Task: estimate the r2SCAN meta-GGA result for interstitial Sn (Sn(i)) diffusion in hafnium(III) nitride (Fm-3m).
Answer: net atomic charge of Sn from Bader analysis, lowest-energy state -0.72 e, m_Sn, lowest-energy state 0 Bohr magnetons, relaxation volume in the lowest-energy state 33.0 Å3, minimum Sn-N distance in the ground state 2.03 Å and minimum Sn-Hf distance in the ground state 2.49 Å

Q: What does r2SCAN meta-GGA give for Sn(W) in tungsten hemicarbide (P-31m)?
A: The partial charge on tin from Bader analysis is 0.84 e, the atomic magnetic moment of tin is 0 Bohr magnetons, the relaxation volume ΔV_rel is 5.1 Å3, the closest Sn-C contact is 2.26 Å and the closest Sn-W contact is 2.84 Å.

Q: What does r2SCAN meta-GGA give for one Sn atom inserted into an a-C:H network containing 36% hydrogen (defect charge +1, energetically preferred site of each cell, arithmetic mean over cells) (remark: the glass is a bond-switching model; charge or spin leaves the guest in some cells)?
A: The Bader partial charge of tin is 1.18 e and the total spin moment M_tot is 1 Bohr magnetons.